DFT results

Task: estimate the rev-vdW-DF2 result for substitutional C at a top-layer Si site of the Si-terminated ZrSi2(021) surface (axes c < a < b).
Answer: r(C–nearest Zr) 2.35 angstrom